crystal	space group	case	theory	remark	result	measured
XeC$_{2}$O$_{4}$F$_{2}$	C2/m, monoclinic	at 0.5 GPa	rVV10	-	electron effective mass 2.19 mₑ	-
Nb2CrAg	P4/mmm, No. 123	-	MACE-MPA-0 (machine-learned potential)	doubtful: the cell is unstable against strain in DFT	B$_{0}$ 126 GPa	-
S	P3$_{2}$21, trigonal	-	r2SCAN	-	electron effective mass 0.87 mₑ	-
FePd2Au	P4/mmm	spins parallel	r2SCAN	-	DOS near E$_{F}$ (about ±0.4 eV) 0.587 states/eV per atom; spin polarization near the Fermi level -56.96 %; largest local spin magnetic moment μ$_{spin}$ 3.485 μ_B	-
Al$_{2}$In$_{2}$As$_{3}$Sb	R3m, rhombohedral	-	LAK	doubtful: it includes the strain energy of another functional's geometry	heat of formation -0.37 eV/atom	-
Ti4InC2O	P-6m2	-	r2SCAN	-	B$_{0}$ 175 GPa	-
Pb$_{5}$SSe$_{2}$Te$_{2}$	R3m, rhombohedral	-	TM	-	calculated bandgap 0.59 eV	-
YLaK$_{2}$O$_{4}$	P2/m, monoclinic	-	SCAN+rVV10	-	hole effective mass m$_{h}$* harmonically averaged over directions 1.196 mₑ; 50th-percentile optical transition energy 9.489 eV	-
Sn$_{3}$Si$_{3}$C$_{4}$Ge$_{2}$	P3m1, trigonal	at 1 GPa	r2SCAN	-	DOS near E$_{F}$ (about ±0.4 eV) 0.122 states/eV per atom	-
Hg$_{2}$Cd$_{3}$Se$_{2}$Te$_{3}$	Cm, monoclinic	-	MACE-MPA-0 (machine-learned potential)	-	average volume per atom 34.4 Å³ per atom	-
TlScAg$_{2}$S$_{4}$	I$\bar{4}$, tetragonal	-	PET-OMat-S (machine-learned potential)	-	modulus of rigidity (Hill average) 9.54 GPa; VRH-averaged elastic modulus E 26.92 GPa; stiffness matrix element C11 57.59 GPa; stiffness matrix element C12 47.76 GPa; stiffness matrix element C13 47.37 GPa; stiffness matrix element C33 57.71 GPa	-
Ni$_{3}$Pd	Imm2, orthorhombic	spins ferromagnetic	LDA	-	DOS near E$_{F}$ (about ±0.4 eV) 1.714 states/eV per atom; spin polarization near the Fermi level -59.61 %; largest local spin magnetic moment μ$_{spin}$ 0.689 μ_B	-
C$_{10}$H$_{6}$Tl$_{2}$F$_{4}$N$_{4}$	C2/m, monoclinic	-	N12	-	electron effective mass 2.55 mₑ	-
FeCo	Pnma, orthorhombic	-	MACE-MPA-0 (machine-learned potential)	-	heat of formation 0.06 eV/atom	-
CdCu3O4	R-3m	-	SevenNet-l3i5 (machine-learned potential)	-	heat of formation -0.51 eV/atom	-
AgI$_{4}$	C2/m, monoclinic	-	HSE06+D3(BJ)	doubtful: the average over energy may be far from the value at the Fermi level itself, and can even change the other way	DOS near E$_{F}$ (about ±0.2 eV) 0.333 states/eV per atom	-
AlPO$_{2}$Se$_{2}$	P1, triclinic	-	r2SCAN+D3(BJ)	-	calculated smallest direct gap 3.244 eV	-
Sc4CoAu2Ga	R-3m	-	r2SCAN+rVV10	-	DOS near E$_{F}$ (about ±0.2 eV) 0.604 states/eV per atom	-
Ca2Pd2Al	Fdd2	-	PET-OMat-S (machine-learned potential)	without LO-TO splitting	ω$_{max}$(Γ) 332 cm^-1	-
SmRbO$_{2}$	R$\bar{3}$m, rhombohedral	-1.5% uniaxial strain along [0001]	HSE06	-	magnetic moment per atom 1.25 μ_B/atom	-
C$_{13}$H$_{10}$N$_{4}$S$_{5}$	C2, monoclinic	at 0.5 GPa	LDA	-	calculated smallest direct gap 0.451 eV	-
Sb$_{3}$Te$_{3}$O	P6$_{3}$/m, hexagonal	-	r2SCAN	-	average volume per atom 30.7 Å³ per atom	-
PbSn$_{2}$MgTe$_{4}$	P2/m, monoclinic	-	PET-MAD-S 1.6 (machine-learned potential)	-	B$_{0}$ 41 GPa	-
NiHf$_{3}$O	Cmcm, orthorhombic	-	PBEsol	-	Debye temperature derived from elastic moduli 341.7 K	-
TaSiSe$_{2}$	P6$_{3}$/mmc, hexagonal	-	HSE06	without LO-TO splitting	ω$_{max}$(Γ) 294 cm^-1	-
Ta$_{2}$Mg$_{2}$O$_{7}$	C2/m, monoclinic	-	MACE-MPA-0 (machine-learned potential)	without LO-TO splitting	ω$_{max}$(Γ) 894 cm^-1	-
orthorhombic MgSiN$_{2}$	-	-0.8% uniaxial strain along [001]	HSE06	-	electron effective mass 0.37 mₑ	-
TlF	P6$_{3}$/mmc, hexagonal	-	LDA	doubtful: it includes the strain energy of another functional's geometry	heat of formation -1.68 eV/atom	TlF (Pbcm): formation enthalpy = -1.683 eV/atom (298 K)
P2TeSeS	C2/m	-	PBEsol+D3(BJ)	doubtful: it relaxed to a cell whose proportions differ from the given one's by over 8%	heat of formation -0.11 eV/atom	-
C$_{10}$H$_{6}$S$_{2}$	P$\bar{1}$, triclinic	-	HSE06+D3	doubtful	hole effective mass m$_{h}$* harmonically averaged over directions 3.047 mₑ	-
CrPt2In	P4/mmm	+2.4% biaxial strain in the (001) plane, other dimensions held	MN15-L	-	magnetic moment per atom 0.00 μ_B/atom	-
Pd$_{9}$Mn$_{7}$	I4/mmm, tetragonal	+2.4% biaxial strain in the (110) plane	r2SCAN	not the ground state	magnetic moment per atom 2.01 μ_B/atom	-